First-principles data

According to r²SCAN shifted to the HSE06 gap, TlCuTiSe3 (P21/m, No. 11) has a calculated E_onset − E_g of 0.20 eV, a direct absorption edge (α = 10 μm⁻¹) of 1.44 eV, an α at 589 nm (direct transitions only) of 23 per μm and a limiting efficiency of a 0.5-micrometre-thick solar cell based on the direct absorption spectrum of 24.2 %.